Calculated properties

Q: What does PBEsol give for the (11-20) facet of AlTiSiN (space group P6_3mc) (d_slab = 5.7 Å) (remark: doubtful: a label or description may not fit the structure that was computed)?
A: The work function φ is 3.76 eV.

Q: What does r2SCAN give for La6PSb5 (space group C2/m)?
A: The unit cell dimension a is 7.941 Å, the cell length b is 13.74 Å, the lattice constant c is 7.932 Å, the density ρ is 5.996 g cm⁻³, the mean nearest-neighbour distance is 3.174 Å and the cell angle beta (conventional cell) is 109.5 degrees.

Task: estimate the r2SCAN result for the (110) facet of Ir3Ni (space group P4/mmm) (d_slab = 7.6 Å).
Answer: specific surface energy 3.13 J/m²

Q: What does r2SCAN give for Fe_Ni (site 1 of 2) in PtNi2Cu4 (space group R3m) (with 12.5% iron) (remark: doubtful)?
A: The spin polarization near the Fermi level is -35.09 % and the total magnetic moment per cell is 5.566 μB.